Formula; Space group; Method; Average Bader volume per Tl atom [Å3]; Average Bader volume per Au atom [Å3]; Average Bader volume per Pu atom [Å3]; Average Bader volume per Se atom [Å3]
Tl2Au2PuSe4; C2/m; r²SCAN+rVV10; 29.1; 21.7; 19.4; 27.4